Formula; System; Functional; Remark; Ta 4f7/2 CLS relative to the substrate component [eV]
bare cubic TaN(100), distorted; "surface Ta atom (bonded to 5 N, and to Cl and Zr of the adsorbate; 0.5 Å below the adsorbate-free surface's top heavy atom; one of 2 alike) beside intact adsorbed ZrCl4, coverage 0.65 per nm²"; RPBE ΔSCF on r2SCAN+rVV10 geometries; "its lab check passed, but had no case like this; the thin slab distorts; the surface is metastable, as it has a lower form; the slab is probably too thin, so it may be 0.4 eV off"; -0.20